Rb2Ba3Cr3Re2O20 (I-4); DFT (r2SCAN); net magnetic moment: 0.00 μB/atom
TaWN2 (P-6m2); DFT (r2SCAN); net magnetic moment: 0.00 μB/atom
MoCrAl3Si (C2); DFT (r2SCAN); net magnetic moment: 0.00 μB/atom
CoSbSe (P2_13); r²SCAN+rVV10; net magnetic moment: 0.00 μB/atom
PbZr2O2 (I4/mmm); DFT (r2SCAN) (remark: the magnetic order is undecided); net magnetic moment: 0.00 μB/atom
Ta5CN4 (P6_3/mmc); DFT (r2SCAN); net magnetic moment: 0.00 μB/atom
Cs2Pd9Pt4Rh2Te30 (Cm); r²SCAN+rVV10; net magnetic moment: 0.00 μB/atom
indium monosulfide (InS) (P-3m1); r²SCAN+rVV10; net magnetic moment: 0.00 μB/atom